Calculated properties

- Ti2MoNi9 [P4/mmm, no. 123], Ag on the Ni site (site 3 of 4), 1-in-36 replacement: DFT-r2SCAN density of states within about 0.4 eV of the Fermi level 0.805 states/eV per atom, spin polarisation near the Fermi level 39.26 %, net spin moment of the cell 9.638 μB, largest spin moment on one atom 1.029 μB
- TiNi3Si4 [Pm, no. 6], neutral Si monovacancy (site 3 of 4), 32 atoms/cell: DFT-HSE06 density of states within about 0.4 eV of the Fermi level 0.372 states/eV per atom
- CuGaSn2O6 [R3, no. 146]: DFT-r2SCAN (remark: doubtful: the average over energy may be far from the value at the Fermi level itself, and can even change the other way) density of states within about 0.4 eV of the Fermi level 0.592 states/eV per atom
- Ni3Si4 [R-3m, no. 166], Sn on the Si site (6-fold site), 1-in-16 replacement: DFT-PBEsol density of states within about 0.4 eV of the Fermi level 0.313 states/eV per atom
- Pd3Ni5Ge4 [Pm]: optB88-vdW density of states within about 0.4 eV of the Fermi level 0.489 states/eV per atom
- L12 VRh3, Co on the vanadium site, 1-in-8 replacement: DFT-HSE06 density of states within about 0.4 eV of the Fermi level 0.490 states/eV per atom, spin polarisation near the Fermi level -1.77 %, net spin moment of the cell 4.327 μB, largest spin moment on one atom 2.479 μB
- Pt2CuZn [P4/mmm, no. 123], Cd on the Zn site, 1-in-8 replacement: DFT-PBEsol (remark: doubtful: the average over energy may be far from the value at the Fermi level itself, and can even change the other way) density of states within about 0.4 eV of the Fermi level 0.575 states/eV per atom
- Sr4Fe4O11 [Cmmm], F substituting for O (site 1 of 3), 1 in 22: DFT-PBEsol (remark: not the ground state) density of states within about 0.4 eV of the Fermi level 0.349 states/eV per atom, spin polarisation near the Fermi level -40.53 %, net spin moment of the cell 28.09 μB, largest spin moment on one atom 2.925 μB